* rhombohedral AsMg2Ni3 [No. 166]: DFT (LDA) near-Fermi-level density of states (DOS, window half-width ≈ 0.2 eV) 0.522 states/eV per atom
* rhombohedral Ga4Se3Te [No. 160]: HSE06+D3 energy relative to the ordered Pm structure -4.393 meV/atom